- diamond cubic elemental silicon, arsenic–carbon defect pair (As$_{Si}$–C$_{i}$), charge 0, spin 1/2, about Cs symmetry, nucleus: Si with 4 Si at 2.35 to 2.36 Å, 3.32 Å from the atom with the most spin, mean of 2 alike: HSE06 hybrid DFT (remark: sensitive to the k-mesh; the isotropic part lacks core polarization) Si-29 contact hyperfine constant -32.8 MHz, anisotropic ²⁹Si hyperfine constant b (A∥ = a + 2b) -4.23 MHz
- 4H-carborundum, oxygen–phosphorus defect pair (OC–PSi), 4H polytype, charge +2, spin 1/2, on the hexagonal site of C and the quasi-cubic site of Si, about Cs symmetry, nucleus: Si with 4 C at 1.87 to 1.92 Å, 3.09 Å from the atom with the most spin, mean of 2 alike: HSE06 hybrid DFT (remark: the isotropic part lacks core polarization) Si-29 contact hyperfine constant -11.7 MHz, anisotropic ²⁹Si hyperfine constant b (A∥ = a + 2b) -1.05 MHz